Crystal & System & Theory & Remark & Energy change from the stoichiometric interface (relative to N2 at 0 K, uncorrected) [eV per N added] \\
\hline
zero-bias junction of w-AlN(0001) with Ti-terminated TiN(111) on both sides & 8 cation planes thick, rock-salt TiN strained to fit the film, abrupt single-domain model, with 1/3 N added for each outermost cation at its top interface, polarized away from the top interface & PBEsol on r2SCAN+rVV10 geometries & not checked against measurements; includes any change in the interface's reconstruction & 0.75 \\
wurtzite Al$_{0.67}$Sc$_{0.33}$N(0001) capacitor with short-circuited W(110) electrodes & 8 cation planes thick, ordered alloy with zigzag chains of the rarer cation, bcc W strained to fit the film, abrupt single-domain model, with 1/3 N added for each outermost cation at its top interface, polarized toward the top interface & PBEsol with a finer k-mesh on r2SCAN+rVV10 geometries & not checked against measurements; includes any change in the interface's reconstruction & -2.13 \\
shorted metal-ferroelectric-metal structure of Pca2_1 Hf$_{0.5}$Zr$_{0.5}$O$_{2}$(001) with O-terminated RuO$_{2}$(100) as top and bottom electrodes & 8 cation planes thick, ordered alloy, rutile RuO2 strained to fit the film, abrupt single-domain model, polarization counted from cubic fluorite, with 1/2 N added for each outermost cation at its top interface, polarized toward the top interface & spin-polarized r2SCAN+rVV10 on geometries relaxed without spin & not checked against measurements; an energy is sensitive to spin; the reference film became distorted at an interface; includes any change in the interface's reconstruction & 1.33 \\